DFT results

Calculations on orthorhombic La4AuO4I3 (Amm2) with r2SCAN+rVV10 yield an average La Bader charge of 2.05 e, an average Au Bader charge of -0.72 e, an average O Bader charge of -1.35 e and an average I Bader charge of -0.69 e.
With r²SCAN, we obtain for tetragonal Ag2CuGaSe4 (I-4) a N(EF) of 0.84 per eV per atom.
Calculations on monoclinic Pt2Cu3Zn4 (C2/m) with r²SCAN yield an unscreened Drude plasma energy of 6.92 eV, a minimum Drude plasma frequency over polarization directions of 5.88 eV, a lowest plasmon energy of 14.86 eV, a localised surface plasmon Q factor (−ε1/ε2) for 633 nm light of 1.6, a solar absorptance at zero transmittance of 26 % and a daylight transmission at 10 nm thickness of 39 %.
With r²SCAN, we obtain for monoclinic Zr6C5 (C2/m) a reflectance (λ = 450 nm) of 44 %, a reflectance (λ = 550 nm) of 44 %, a reflectance (λ = 633 nm) of 43 % and a reflectance (λ = 650 nm) of 43 %.
With r2SCAN+rVV10, we obtain for C8H40N4O16P4 (P21/c) a phosphorus electric field gradient (Vzz) of -2.20 ×10²¹ V/m², an EFG asymmetry parameter η at the P site of 0.81, a nitrogen electric field gradient (Vzz) of 2.83 ×10²¹ V/m², an EFG asymmetry parameter η at the N site of 0.94, a size of the N NMR quadrupolar coupling CQ of 1.40 MHz and a highest N NQR frequency of 1.38 MHz.
With r²SCAN, we obtain for tetragonal SrAgZnGe2 (I-4m2) a N(EF) of 0.21 per eV per atom.
With HSE, we obtain for rhombohedral Nb2CBi2 (R-3m) a calculated E_gap of 0.00 eV.
With r²SCAN, we obtain for Mn4AuC2As (P-6m2) a nearest-neighbour Mn–C distance of 1.97 Å, a nearest-neighbour Mn–As distance of 2.47 Å and a nearest-neighbour Mn–Au distance of 2.78 Å.
Calculations on orthorhombic La3Cu9In2 (Immm) with r²SCAN yield an average La Bader charge of 1.43 e, an average Cu Bader charge of -0.48 e and an average In Bader charge of -0.01 e.
With r²SCAN, we obtain for orthorhombic La12GaSi5 (Immm) a CIELAB lightness L* of 80, a CIE a* of -1, a CIELAB yellow-blue coordinate b* of 3 and a CIELAB chroma C* of 3.
Calculations on orthorhombic SrMg2WN4 (Pmn21) with r²SCAN yield a calculated direct gap Eg,dir with spin-orbit coupling included of 3.44 eV.
With r²SCAN, we obtain for tetragonal YAgTe2O8 (I-4) a ΔEf of -1.48 eV per atom.
Calculations on Y2CoCu3Ga4 (P-4m2) with r²SCAN yield an Y 4d projected DOS at the Fermi level (states/eV per Y atom) of 0.68, a Co 3d projected DOS at the Fermi level (states/eV per Co atom) of 0.53, a Cu 3d projected DOS at the Fermi level (states/eV per Cu atom) of 0.096, a Ga 4s projected DOS at the Fermi level (states/eV per Ga atom) of 0.030 and a Ga 4p projected DOS at the Fermi level (states/eV per Ga atom) of 0.34.
Calculations on monoclinic Ag3Ni2RhO6 (C2/m) with r2SCAN+U yield a ΔEf of -0.72 eV per atom.
With r²SCAN, we obtain for orthorhombic Sr3Cu4Sb4 (Immm) an average volume of strontium atoms by Bader partitioning of 18.8 Å³, an average volume of copper atoms by Bader partitioning of 16.9 Å³ and an average volume of antimony atoms by Bader partitioning of 33.1 Å³.
With r²SCAN, we obtain for trigonal NaTlGeF6 (P312) a volume of 17.2 Å^3/atom.